Calculations on orthorhombic Ba₅Ga₂ (#72) with r2SCAN+rVV10 yield a formation energy of -0.28 eV per atom.